Task: estimate the r2SCAN result for the (211) surface of L12 Ni3Ge (Pm-3m).
Answer: surface energy per unit area 2.12 J/m²

Q: What does r2SCAN give for the (120) surface of V4O7 (P-1)?
A: The surface energy per unit area is 1.03 J/m².

Q: What does r2SCAN give for the (122) surface of TiFeSi (P-62m)?
A: The surface energy per unit area is 2.38 J/m².

Q: What does r2SCAN give for a (015) slab of Sc3Mn4Ge4 (Immm, no. 71)?
A: The surface energy per unit area is 1.46 J/m².

Task: estimate the r2SCAN result for a (20-23) slab of Nb4GaC2 (P63/mmc, no. 194).
Answer: surface energy per unit area 2.58 J/m²

Q: What does r2SCAN give for a (11-23) slab of alpha-titanium(III) oxide?
A: The surface energy per unit area is 1.57 J/m².

Task: estimate the r2SCAN result for the (210) surface of ZrPdSn (F-43m).
Answer: surface energy per unit area 1.85 J/m²

Q: What does r2SCAN give for a (01-15) slab of ordered Ge0.125Si0.875 (R3m, no. 160) (remark: may be polar)?
A: The surface energy per unit area is 1.47 J/m².

Task: estimate the r2SCAN result for a (211) slab of Li2HgSnSe4 (I-42m, no. 121).
Answer: surface energy per unit area 0.44 J/m²

Q: What does r2SCAN+rVV10 give for a (0001) slab of K3Cu3P2 (R-3m, no. 166) (remark: may be polar)?
A: The surface energy per unit area is 0.56 J/m².

Task: estimate the r2SCAN result for a (110) slab of Ni3Ga (Pm-3m, no. 221).
Answer: surface energy per unit area 2.16 J/m²

Task: estimate the r2SCAN result for a (001) slab of CaRuO4 (P-1, no. 2).
Answer: surface energy per unit area 0.48 J/m²